First-principles data

Task: estimate the r2SCAN+rVV10 result for K(100) (Im-3m) on a HfSi(210) (Pnma) substrate.
Answer: ideal work of separation 0.738 J m-2, d_min (film–substrate) 3.21 angstrom and ΔΦ (K relative to HfSi) -1.97 eV

Task: estimate the r2SCAN+rVV10 with HSE06 band edges result for Pnnm CuSe2(010) on F-43m InP(110) (remark: this method failed a lab check: a barrier's change between two metals on one substrate).
Answer: φBn 0.633 eV and φBp 0.749 eV